DFT results

Task: estimate the rev-vdW-DF2 result for ordered MoS0.25Se0.75Te (Pm) (-2.4% uniaxial strain parallel to [010]).
Answer: energy relative to the unstrained structure 6.262 meV per atom and uniaxial stress σ (positive in tension) -3.739 GPa